formula & space group & method & remark & formation enthalpy [eV per atom] \\
\hline
Ge3Hf2N8Zr & P1 & PBEsol & doubtful & -0.7 \\